DFT results

According to DFT-r2SCAN, an O atom (bonded to 2 In and 1 Ga; to 1 In, 1 Ga and 1 Zn without the defect; 3.01 Å from the defect) at an O vacancy holding two H (charge +2; as one H on metal and a hydroxyl; the missing O was bonded to 2 In and 2 Zn; nearest metals Zn at 1.9 Å, Zn at 2.0 Å, In at 2.3 Å, In at 2.7 Å and Ga at 3.5 Å) in a-InGaZnO4 at a low density of 5.24 g/cm³ (remark: such values missed their lab check; a learned potential made the glass) has a ¹⁷O quadrupolar coupling constant C_Q of 4.00 MHz and a quadrupolar asymmetry of 0.35.